First-principles data

When an isolated AlN(100) slab of 8 cation planes built from the B1 (Fm-3m) phase (bare surfaces) is calculated with r2SCAN+rVV10 (remark: this method missed its lab check), the relative change in interlayer spacing from the bulk value for cation layers 1 and 2 (layer 1 at the surface, mean of the two faces) is -1.7 %, the relative change in interlayer spacing from the bulk value for cation layers 2 and 3 (layer 1 at the surface, mean of the two faces) is 0.4 %, the relative change in interlayer spacing from the bulk value for cation layers 3 and 4 (layer 1 at the surface, mean of the two faces) is -0.1 % and the relative change in interlayer spacing from the bulk value for cation layers 4 and 5 (layer 1 at the surface, mean of the two faces) is 0.0 %.
When the elementary step Si3H8(ads) + Br(ads) → SiH3SiH2SiH2(ads) + HBr(ads) on tetragonal MoSi2(112) with Si termination is calculated with optB88-vdW//rev-vdW-DF2 (remark: the same calculation in rev-vdW-DF2 missed its lab check), the energy barrier measured from the isolated adsorbed reactants is 1.36 eV.